VMn₃Ir₄ in Pmmm, #47 by r²SCAN → largest spin moment within a sphere 3.60 μB
C₂₂H₁₅Cl₂O₆P in P1, #1 by r2SCAN+rVV10 → field gradient Vzz (P) 10.5 ×10²¹ V/m², field gradient's asymmetry (P) 0.25